At the PBEsol ΔSCF on r2SCAN geometries level, a S(O)-Zn(i) pair in wurtzite zinc(II) oxide [P6_3mc] (charge +2, atom: S with 5 Zn at 2.28 to 2.40 Å, part of the defect) (remark: such values missed their lab check, which had only other elements) shows a S 2p core-level binding energy shift relative to substitutional S on the O site in charge state 0 of 1.20 eV.

According to ωB97M-V//r2SCAN+rVV10, Si(100)-(2×1) with one H on each dimer atom and adsorbed ZrCl4 (coverage 0.85 per nm², intact) (remark: not checked against measurements) has a ΔE_ads (negative means binding) of -0.59 eV.